Crystal; Symmetry; Functional; Result
orthorhombic MgKCsH4; Cmcm; r2SCAN; distance to the next valence band 0.00 eV
TlCu2TaS4; Ama2; r2SCAN; "nearest neighbours (Ta–S) 2.28 Å; nearest neighbours (Cu–S) 2.32 Å; nearest neighbours (Tl–S) 3.21 Å"